Calculated properties

Q: What does r2SCAN give for Cu₂Gd₂O₂TeS (P4mm)?
A: The O quadrupolar coupling constant CQ (absolute value) is 0.434 MHz, the max. NQR freq. (O) is 0.117 MHz, the zz component of the Te electric-field-gradient tensor in its principal axis system is 16.8 ×10²¹ V/m², the quadrupole asymmetry parameter for tellurium is 0.00, the zz component of the S electric-field-gradient tensor in its principal axis system is -3.20 ×10²¹ V/m² and the quadrupole asymmetry parameter for sulfur is 0.00.